First-principles data

According to LDA, Mg4NiAg3Sb4 (space group P-43m) (remark: doubtful) has an energy of mixing from MgNiSb and MgAgSb in the F-43m structure of -4.454 meV/atom.